[PET-OMat-S+D3(BJ) (machine-learned potential)] Sn2PtS4Se2 (Cm) (remark: doubtful: it relaxed to a cell whose proportions differ from the given one's by over 8%): volume = 21.5 Å³/atom
[CHGNet 0.3.0 (machine-learned potential)] Nb2Cu(101) (I4/mcm), 5.7 Å thin film: surface energy = 1.75 J/m2
[HSE06] Al5InPAs5 (R3): energy of formation = -0.59 eV/atom
[optPBE-vdW] RuN2 (Pnnm): energy of formation = 0.24 eV/atom
[OFR2] Hf4AuC2S (P-6m2), N-for-C substitution (NC), 1 of 8 replaced: density of states within about 0.4 eV of the Fermi level = 0.425 states/eV per atom
[LDA] FeCoPd2(100) (I4/mmm), 7.5 Å thin film (remark: doubtful: it includes the strain energy of another functional's geometry): surface energy = 2.49 J/m2
[PET-MAD-S 1.6 (machine-learned potential)] Cu2AlBSe4 (I-4): shear modulus (Hill average) = 36.67 GPa, Young's modulus (Hill average) = 94.54 GPa, elastic constant C11 = 105.6 GPa, elastic constant C12 = 58.22 GPa, elastic constant C13 = 59.77 GPa, elastic constant C33 = 105.8 GPa
[vdW-DF3-opt2] LiZnCl3 (Cmc21): mean electron mass = 0.45 m_e
[HSE06] Mg2Ag4SnGeSe8 (C2) (remark: doubtful: it includes the strain energy of another functional's geometry): energy of formation = -0.60 eV/atom
[HSE12] Sc6RuGa2(10-10) (P-62m), 13.2 Å thin film: theoretical band gap = 0.00 eV
[LDA] NiTeS (P3m1), sheet, 2 layers (remark: doubtful): work function = 4.65 eV
[PBEsol] Sc3Se (Pnma), La substituting for Sc (14-fold site), 1 in 24: density of states within about 0.4 eV of the Fermi level = 1.085 states/eV per atom
[LDA] Pt2Cu, film, in (0001) orientation,, around 13 angstroms thick, outermost platinum swapped out for palladium: work function = 5.64 eV
[r2SCAN+D3(BJ)-ATM] Mg3CdTa2Pd18 (I4mm) (remark: doubtful: it includes the strain energy of another functional's geometry): energy of formation = -0.49 eV/atom
[HSE06] Sn4Ge3Si5 (Pmm2), neutral Ge vacancy (VGe) (site 2 of 3), supercell of 24 atoms: density of states within about 0.4 eV of the Fermi level = 0.176 states/eV per atom
[HSE06] VW5Mo6 (Immm), Re-for-Mo substitution (Re(Mo)) (next to 2 V and 6 W), 1 of 12 replaced: substitution energy = -0.36 eV
[r2SCAN+rVV10] Ti2Ru3Ni2Al3(110) (P4mm), 4.3 Å thin film: work function = 4.67 eV
[LDA] SiBiTe3, neutral Si vacancy in a sheet, 30-atom cell: work function = 5.47 eV
[PET-OMat-S (machine-learned potential)] TiMo2Si5Ge (C2): shear modulus (Hill average) = 129.0 GPa, Young's modulus (Hill average) = 311.7 GPa, highest zone-centre vibration of the computed cell = 403.9 cm⁻¹, energy of mixing from TiMo2Ge6 and TiMo2Si6 in the C222 structure = 13.20 meV/atom, Poisson's ratio (Hill average) = 0.208, longitudinal speed of sound in a polycrystal = 7.649 km/s
[r2SCAN+D3(BJ)] Mo3ReSe8 (Imm2): density of states within about 0.4 eV of the Fermi level = 0.229 states/eV per atom
[r2SCAN+D3(BJ)] 1T-SiTe2 (P-3m1), Se substituting for Si, 11.1% Se: density of states within about 0.4 eV of the Fermi level = 0.367 states/eV per atom
[DD-r2SCANH+SOC] NaLiPb2S3 (Cm): theoretical band gap = 1.89 eV
[PBEsol+SOC] PrPd2Si2 (I4/mmm) (remark: not the ground state): theoretical band gap = 0.00 eV
[PBEsol] LaRuIrGa2(100) (I-4m2), 4.4 Å thin film: work function = 3.96 eV
[MGGAC] GdTlSe2 (R-3m): theoretical band gap = 1.09 eV
[MACE-MPA-0 (machine-learned potential)] Mg3La2Pd2 (C2/m), (100) surface, 9.6 Å film: surface energy = 0.92 J/m2
[vdW-DF-cx] TiPdNiAl(110) (F-43m), 12.8 Å thin film: work function = 4.07 eV
[mBEEF] YHf2Zn6 (P6/mmm) (remark: doubtful: the average over energy may be far from the value at the Fermi level itself, and can even change the other way): density of states within about 0.4 eV of the Fermi level = 0.587 states/eV per atom
[HSE12s] KCdBiCl6(11-20) (P312), 10.4 Å thin film: theoretical smallest direct gap = 4.434 eV
[HSE06] Si7CGe6 (R3), neutral F interstitial, 28-atom cell: theoretical gap between filled and empty levels = 0.000 eV
[SG4] Sc6MnGa5 (Immm), Zr-for-Sc substitution (ZrSc) (next to 6 Ga, 2 Mn and 6 Sc), 1 of 12 replaced: density of states within about 0.4 eV of the Fermi level = 0.416 states/eV per atom
[BEEF-vdW] Li3LaNb4O12 (Im-3), Bi-for-Nb substitution (BiNb), 1 of 8 replaced: density of states within about 0.4 eV of the Fermi level = 0.121 states/eV per atom